Computed values

At the GGA-PBEsol level, a single Mn adatom on Rh(111) under 1.5% of biaxial compression (remark: the same calculation in r2SCAN+rVV10 missed its lab check on metal adatoms) shows an Ead, free-atom reference (negative for exothermic adsorption) of -3.938 eV.
At the GGA-PBEsol level, a single Ag adatom on Cu(110) under 3% of biaxial tension (remark: the same calculation in r2SCAN+rVV10 missed its lab check on metal adatoms) shows an Ead, free-atom reference (negative for exothermic adsorption) of -3.099 eV.
At the r²SCAN+rVV10 level, a single Zn adatom on clean AlN(10-10) (remark: this method missed its lab check on metal adatoms) shows an Ead, free-atom reference (negative for exothermic adsorption) of -1.078 eV.
At the HSE06+D3(BJ)//r²SCAN+rVV10 level, a single Ni adatom on monolayer MoTe2 (remark: the same calculation in r2SCAN+rVV10 missed its lab check on metal adatoms; the adatom is metastable, as it's lower once it enters or rearranges the surface) shows an Ead, free-atom reference (negative for exothermic adsorption) of -2.290 eV.
According to rev-vdW-DF2, Pt₁ on 1.5% biaxially strained (tensile) monolayer WS2 (remark: the same calculation in r2SCAN+rVV10 missed its lab check on metal adatoms) has an Ead, free-atom reference (negative for exothermic adsorption) of -2.900 eV.
According to GGA-PBEsol, a single W adatom on Ru(0001) with Pt in a quarter of its top layer (remark: the same calculation in r2SCAN+rVV10 missed its lab check on metal adatoms; the added element's arrangement is assumed) has an Ead, free-atom reference (negative for exothermic adsorption) of -7.552 eV.
According to GGA-PBEsol, an adsorbed Pt monomer on Ta(110) stretched biaxially by 1.5% (remark: the same calculation in r2SCAN+rVV10 missed its lab check on metal adatoms) has an Ead, free-atom reference (negative for exothermic adsorption) of -7.718 eV.
According to GGA-PBEsol, a single Mn adatom on the Al(100) surface (remark: the same calculation in r2SCAN+rVV10 missed its lab check on metal adatoms) has an Ead, free-atom reference (negative for exothermic adsorption) of -3.345 eV.
At the GGA-PBEsol level, a single B adatom on Au(111) (remark: not checked against measurements) shows an Ead, free-atom reference (negative for exothermic adsorption) of -5.128 eV.
According to RPBE, Cr adatom on θ-TaN(0001) with 1 ML NH at the next N sites (remark: the same calculation in r2SCAN+rVV10 missed its lab check on metal adatoms; an idealized termination) has an Ead, free-atom reference (negative for exothermic adsorption) of -1.842 eV.
At the GGA-PBEsol level, a single V atom adsorbed on W(110) (remark: the same calculation in r2SCAN+rVV10 missed its lab check on metal adatoms; functionals disagree on its spin) shows an Ead, free-atom reference (negative for exothermic adsorption) of -5.399 eV.
According to rev-vdW-DF2, an isolated Ir atom adsorbed on bare α-SiO2(0001) terminated by Si–O–Si siloxane bridges (remark: the same calculation in r2SCAN+rVV10 missed its lab check on metal adatoms) has an Ead, free-atom reference (negative for exothermic adsorption) of -1.141 eV.
At the r²SCAN+rVV10 level, a single Cu atom adsorbed on V(110) (remark: this method missed its lab check on metal adatoms; the slab's magnetism may be an artefact) shows an Ead, free-atom reference (negative for exothermic adsorption) of -3.854 eV.
According to GGA-PBEsol, an isolated Zr atom on the clean (10-10) surface of wurtzite-phase ZnO (remark: the same calculation in r2SCAN+rVV10 missed its lab check on metal adatoms; the adatom is metastable, as it's lower once it enters or rearranges the surface) has an Ead, free-atom reference (negative for exothermic adsorption) of -5.932 eV.
At the r²SCAN+rVV10 level, an isolated Zn adatom on fully H-terminated diamond(111), one H per top C atom (remark: this method missed its lab check on metal adatoms) shows an Ead, free-atom reference (negative for exothermic adsorption) of -0.141 eV.
According to RPBE, a single Na adatom on the Mo(100) surface (remark: the same calculation in r2SCAN+rVV10 missed its lab check on metal adatoms) has an Ead, free-atom reference (negative for exothermic adsorption) of -1.675 eV.
According to rev-vdW-DF2, a single Fe adatom on monolayer h-BN (remark: the same calculation in r2SCAN+rVV10 missed its lab check on metal adatoms; a closer site of lower spin may have been missed) has an Ead, free-atom reference (negative for exothermic adsorption) of -0.299 eV.